Calculated properties

tetragonal Ge4Pd3RhY2 in P-4m2 was studied in r2SCAN, where its interband ε2 (3 eV) equals 9.4 and its interband ε2 (5 eV) equals 7.8.
C32H26CrN6S8 in P-1 was studied in r2SCAN+rVV10, where its field gradient Vzz (Cr) equals 3.08 ×10²¹ V/m², its field gradient's asymmetry (Cr) equals 0.28, its quadrupole coupling size (Cr) equals 11.2 MHz and its highest NQR line (Cr) equals 5.66 MHz.
Within r2SCAN+U, cubic FeO6RhSr2 in Fm-3m is found to have a volume of 12.1 Å³/atom.
Zr2Rh2Ga3 in C2/m was studied in r2SCAN, where its mean Bader charge (Zr) equals 1.61 e, its mean Bader charge (Rh) equals -1.42 e and its mean Bader charge (Ga) equals -0.13 e.